When pseudomorphic vanadium on nickel (111) is calculated with rev-vdW-DF2 (remark: the same calculation in r2SCAN+rVV10 missed its lab check on wetting; the program warned about an electronic state), the first-layer binding energy per atom with respect to isolated gas-phase atoms (positive if bound) is 5.24 eV. We ran PBEsol on polar orthorhombic Hf$_{0.5}$Zr$_{0.5}$O$_2$ with both Si substitution (6.25% of cation sites) and uncompensated O-site vacancies (3.12% of O sites) (zero stress, single Hf$_{15}$Zr$_{15}$Si$_2$O$_{62}$ SQS, homogeneous polarization switching via Pbcm, O ions crossing the cation planes) (remark: the same calculation in r2SCAN+rVV10 missed its lab check; the polar phase is strongly distorted; real films switch at far lower fields) and found that its E$_c$ (intrinsic, max. path slope, forward) is 28.9 MV/cm and its intrinsic coercive field from the maximum slope of the switching path, backward is 17.5 MV/cm. When Fe on Sn's site in rutile SnO2 (P42/mnm) (charge +1, 3 unpaired electrons) is calculated with PBEsol, the separation between the iron atom and each of its 4 nearest oxygen atoms is 1.88 Å and the Fe–O distance (5th to 6th nearest O atoms) is 1.94 Å. We ran HISS on defect complex of an oxygen vacancy and an added fluorine atom near the a-Al$_2$O$_3$/a-SiO$_2$ heterointerface (depth in a-Al$_2$O$_3$ = 0.6 Å, relative to interface 1) (remark: one site in one model; a lower structure may be missing; includes a wider rearrangement of the stack; an unsure charge correction; not checked against measurements) and found that its binding energy with respect to atomic F (positive = exothermic binding) at E$_F$ = E$_V$ of amorphous Al$_2$O$_3$ is 3.75 eV and its energy released on binding a free F atom, with the Fermi level at mid-gap of amorphous Al$_2$O$_3$ is 7.01 eV.